Task: estimate the optB88-vdW//rev-vdW-DF2 result for CuF* → Cu* + F* on Cu(111) (remark: the same calculation in rev-vdW-DF2 missed its lab check).
Answer: activation barrier from the adsorbed reactant 0.18 eV and energy of the transition state relative to the gas-phase reactant -2.26 eV

Task: estimate the optB88-vdW//rev-vdW-DF2 result for CH₂NH₂* → CH₂* + NH₂* on Al-terminated θ-CuAl₂(001) (remark: the same calculation in rev-vdW-DF2 missed its lab check).
Answer: activation barrier from the adsorbed reactant 1.25 eV

Task: estimate the RPBE//rev-vdW-DF2 result for the reaction Ir(Me-amd)* → Ir* + Me-amd* on Al/Ir-terminated IrAl(110) (Me-amd: N,N'-dimethylacetamidinate).
Answer: activation barrier from the adsorbed reactant 1.04 eV

Task: estimate the optB88-vdW//rev-vdW-DF2 result for cleavage of hydrogen from surface-bound CH₂OH, with HCHO and H both staying adsorbed, on C54-TiSi₂(111) terminated by silicon (remark: the same calculation in rev-vdW-DF2 missed its lab check).
Answer: activation barrier from the adsorbed reactant 0.70 eV

Task: estimate the RPBE//rev-vdW-DF2 result for dissociation of adsorbed BH₂OC(CH₃)(CHC(CH₃)(O)) into adsorbed BHOC(CH₃)(CHC(CH₃)(O)) and an adsorbed H atom on the (110) surface of Mo.
Answer: activation barrier from the adsorbed reactant 0.17 eV and energy of the transition state relative to the gas-phase reactant -1.19 eV

Task: estimate the RPBE//rev-vdW-DF2 result for the formation of cyclo[CCHCHCHCH]* and H* from a chemisorbed Cp ligand on W(110).
Answer: activation barrier from the adsorbed reactant 0.94 eV

Q: What does RPBE//rev-vdW-DF2 give for splitting of CC(O)CHC(C)O* into co-products CHC(C)O* and CCO* on the (211) face of rhodium?
A: The activation barrier from the adsorbed reactant is 1.00 eV.

Q: What does optB88-vdW//rev-vdW-DF2 give for the reaction CH3NH* → CH3* + NH* on Ru/Si-terminated CsCl-type RuSi(110) (remark: the same calculation in rev-vdW-DF2 missed its lab check)?
A: The activation barrier from the adsorbed reactant is 1.77 eV.

Q: What does RPBE//rev-vdW-DF2 give for the reaction MoF* → Mo* + F* on Mo/N-terminated β-Mo2N(001)?
A: The activation barrier from the adsorbed reactant is 1.29 eV.

Q: What does optB88-vdW//rev-vdW-DF2 give for the elementary step SiCl₂CH₃* → CH₃* + SiCl₂* on Ni-terminated δ-phase Ni₂Si(100) (b < a < c setting) (remark: the same calculation in rev-vdW-DF2 missed its lab check)?
A: The activation barrier from the adsorbed reactant is 0.86 eV.

Q: What does optB88-vdW//rev-vdW-DF2 give for the reaction SiI3N(C(CH3)(NCH(CH3)2))(CH(CH3)2)* → SiI2N(C(CH3)(NCH(CH3)2))(CH(CH3)2)* + I* on Co/Si-terminated CoSi(100) (remark: the same calculation in rev-vdW-DF2 missed its lab check; an adsorbate has partly split; a lower, chelated state may have been missed; only an estimate, as no saddle converged)?
A: The activation barrier from the adsorbed reactant is 0.10 eV.

Task: estimate the rev-vdW-DF2 result for dissociation of adsorbed AlH₂I into AlHI* and H* on Al-terminated Al₃Ta(110) (remark: this method missed its lab check; the top lies below the separated reactants or products).
Answer: activation barrier from the adsorbed reactant 0.53 eV and energy of the transition state relative to the gas-phase reactant -1.75 eV

Task: estimate the optB88-vdW//rev-vdW-DF2 result for the reaction Ti(CH3C(CH3)O)* → Ti* + CH3C(CH3)O* on Al-terminated γ-TiAl(110) (remark: the same calculation in rev-vdW-DF2 missed its lab check).
Answer: activation barrier from the adsorbed reactant 1.59 eV

Q: What does r2SCAN+rVV10//rev-vdW-DF2 give for AlH₂(N(CH₃)₂)* → AlH₂* + N(CH₃)₂* on Al/Co-terminated CoAl(110) (remark: the same calculation in rev-vdW-DF2 missed its lab check; the slab's lower magnetic state isn't used)?
A: The activation barrier from the adsorbed reactant is 1.05 eV and the energy of the transition state relative to the gas-phase reactant is -3.04 eV.

Q: What does optB88-vdW//rev-vdW-DF2 give for the conversion of Ta(CH₃O)(NH₃)* to Ta(CH₃OH)(NH₂)* on N-terminated ε-TaN(101̄1) (remark: the same calculation in rev-vdW-DF2 missed its lab check)?
A: The activation barrier from the adsorbed reactant is 1.21 eV.

Task: estimate the r2SCAN+rVV10//rev-vdW-DF2 result for MoOCl₃(ads) → MoOCl₂(ads) + Cl(ads) on Si-terminated tetragonal MoSi₂(112) (remark: the same calculation in rev-vdW-DF2 missed its lab check; it probably has a faster way to split).
Answer: activation barrier from the adsorbed reactant 0.03 eV and energy of the transition state relative to the gas-phase reactant -3.35 eV

Task: estimate the RPBE//rev-vdW-DF2 result for cyclo[C(CH₂CH₃)(SiI₂)CHCHCHCH]* → EtCp* + SiI₂* on Si-terminated NiSi₂(111) (remark: a reactant or product has no intact minimum).
Answer: activation barrier from the adsorbed reactant 0.62 eV

Q: What does rev-vdW-DF2 give for splitting of CH₃OH* into co-products CH₃* and OH* on the (101̄5) face of ruthenium (remark: this method missed its lab check; a lower path, on which other bonds change too, may exist)?
A: The activation barrier from the adsorbed reactant is 1.18 eV and the energy of the transition state relative to the gas-phase reactant is 0.16 eV.

Task: estimate the RPBE//rev-vdW-DF2 result for the reaction CH* → C* + H* on Si-terminated CoSi₂(111) (remark: the surface itself rearranges).
Answer: activation barrier from the adsorbed reactant 1.32 eV

Task: estimate the optB88-vdW//rev-vdW-DF2 result for CH₂C(C)OH* → CHC(C)OH* + H* on Ir(211) (remark: the same calculation in rev-vdW-DF2 missed its lab check).
Answer: activation barrier from the adsorbed reactant 0.07 eV

Q: What does r2SCAN+rVV10//rev-vdW-DF2 give for the reaction Nb(N(CH3)2)* → Nb(CH3NCH2)* + H* on Si-terminated NbSi2(10-12) (remark: the same calculation in rev-vdW-DF2 missed its lab check; the barrier may be too low, as DFT didn't follow the whole path)?
A: The activation barrier from the adsorbed reactant is 1.12 eV.

Q: What does optB88-vdW//rev-vdW-DF2 give for the reaction Ni(CH2CHCH2)(Cp)* → Ni(cyclo[CCHCHCHCH])(CH2CHCH2)* + H* on Al/Ni-terminated NiAl(110) (remark: the same calculation in rev-vdW-DF2 missed its lab check)?
A: The activation barrier from the adsorbed reactant is 0.89 eV and the energy of the transition state relative to the gas-phase reactant is 0.20 eV.

Task: estimate the RPBE//rev-vdW-DF2 result for the reaction Ti(NH3)Cl* → Ti(NH3)* + Cl* on N/Ti-terminated TiN(100) (remark: the top lies below the separated reactants or products).
Answer: activation barrier from the adsorbed reactant 0.85 eV